At the r2SCAN ΔSCF on r2SCAN+rVV10 geometries level, a C atom (bonded to 3 H and C) of intact adsorbed EtSH on bare Ta(110) (coverage 0.81 per nm²) (remark: its lab check passed, but had no case like this; at best metastable, as a reacted form is lower; a charge-transfer final state, so the main line may lie higher) shows a core-level C 1s binding energy (from the Fermi level, calibrated to one measured line) of 285.17 eV. According to optB86b-vdW on r2SCAN geometries, vacancy-mediated migration of In in NbN [P$\bar{6}$m2, hexagonal] (replacing nitrogen, with a nitrogen-site vacancy as its partner) (remark: the same calculation in r2SCAN missed its lab check) has an activation energy of diffusion at a fixed vacancy concentration of 2.44 eV.